Q: What does HSE06 give for the boron-oxygen pair (B_C–O_C) in 4H-CSi (4H polytype, charge 0, spin 1/2, on the hexagonal site of C and the quasi-cubic site of C, about Cs symmetry, nucleus: Si with 4 C at 1.86 to 1.90 Å, 3.09 Å from the atom with the most spin, mean of 2 alike)?
A: The spin-up minus spin-down electron count in the atom's Voronoi cell is 0.010 electrons, the integrated s spin density inside the atomic PAW sphere is 0.003 electrons and the net p-electron spin within the atom's projector augmented-wave sphere is 0.003 electrons.

Task: estimate the DD-PBE0 on HSE06 geometries result for an arsenic vacancy in AsGa (charge 0, spin 1/2, about Cs symmetry, nucleus: As with 4 Ga at 2.44 to 2.48 Å, 2.48 Å from the atom with the most spin, mean of 2 alike) (remark: this charge is never the stable one).
Answer: spin-up minus spin-down electron count in the atom's Voronoi cell 0.059 electrons

Q: What does PBEsol on HSE06 geometries give for Zn on Si's site next to interstitial H in diamond cubic Si (space group Fd-3m) (charge 0, spin 1/2, about C1 symmetry, nucleus: Si with 4 Si at 2.35 to 2.36 Å, 3.76 Å from the atom with the most spin) (remark: probably depends on the cell's size)?
A: The spin-up minus spin-down electron count in the atom's Voronoi cell is 0.020 electrons.

Task: estimate the r2SCAN on HSE06 geometries result for Cr on Ga's site in InGaZnO4 (space group P2/m) (Ga and Zn ordered in rows, charge +2, spin 1/2, about Cs symmetry, nucleus: Cr with 5 O at 1.63 to 2.15 Å, part of the defect and with the most spin).
Answer: spin-up minus spin-down electron count in the atom's Voronoi cell 1.003 electrons

Task: estimate the PBEsol on HSE06 geometries result for interstitial Fe in β-Si3N4 (space group P63/m) (charge 0, spin 1, about S6 symmetry, nucleus: Fe with 6 N at 2.47 to 2.48 Å and 6 Si at 2.77 Å, part of the defect and with the most spin).
Answer: spin-up minus spin-down electron count in the atom's Voronoi cell 2.151 electrons

Q: What does r2SCAN on HSE06 geometries give for carbon incorporated on the oxygen sublattice in rutile O2Sn (space group P42/mnm) (charge -1, spin 1/2, about C2v symmetry, nucleus: Sn with 6 O at 1.99 to 2.08 Å, 4.72 Å from the atom with the most spin)?
A: The spin-up minus spin-down electron count in the atom's Voronoi cell is -0.001 electrons.

Task: estimate the r2SCAN on HSE06 geometries result for the vacancy-hydrogen pair (V_N–H_i) in N2OSi2 (space group Cmc21) (charge +1, spin 1/2, about C1 symmetry, nucleus: Si with 1 O at 1.66 Å and 3 N at 1.71 to 1.72 Å, 3.1 Å from the atom with the most spin) (remark: this charge is never the stable one).
Answer: spin-up minus spin-down electron count in the atom's Voronoi cell 0.005 electrons

Task: estimate the PBEsol on HSE06 geometries result for interstitial molybdenum in monoclinic HfO2 (space group P21/c) (charge +2, spin 1, about Ci symmetry, nucleus: Hf with 7 O at 2.03 to 2.25 Å, 3.3 Å from the atom with the most spin, mean of 2 alike) (remark: the ground state is unsure).
Answer: spin-up minus spin-down electron count in the atom's Voronoi cell 0.002 electrons

Task: estimate the HSE06 result for the hydrogen-oxygen pair (H_i–O_i) in hexagonal La2O3 (space group P-3m1) (charge 0, spin 1/2, about Cs symmetry, nucleus: La with 8 O at 2.34 to 3.02 Å, 2.39 Å from the atom with the most spin) (remark: this charge is never the stable one).
Answer: spin-up minus spin-down electron count in the atom's Voronoi cell -0.009 electrons, net p-electron spin within the atom's projector augmented-wave sphere -0.001 electrons, d-projected spin magnetization within the atom's PAW sphere -0.005 electrons and N_f↑ − N_f↓ in the atom's PAW sphere -0.001 electrons

Q: What does DD-PBE0 on HSE06 geometries give for a silicon vacancy in hafnon (HfO4Si) (charge -2, spin 1, about C2 symmetry, nucleus: Si with 4 O at 1.62 to 1.63 Å, 3.73 Å from the atom with the most spin, mean of 2 alike) (remark: this charge is never the stable one)?
A: The spin-up minus spin-down electron count in the atom's Voronoi cell is 0.009 electrons.

Task: estimate the HSE06 result for N on O's site next to interstitial F in alpha-quartz SiO2 (space group P3221) (charge +1, spin 1/2, about C1 symmetry, nucleus: F with 1 N at 1.33 Å, part of the defect, 1.33 Å from the atom with the most spin).
Answer: spin-up minus spin-down electron count in the atom's Voronoi cell 0.145 electrons, integrated s spin density inside the atomic PAW sphere 0.002 electrons and net p-electron spin within the atom's projector augmented-wave sphere 0.130 electrons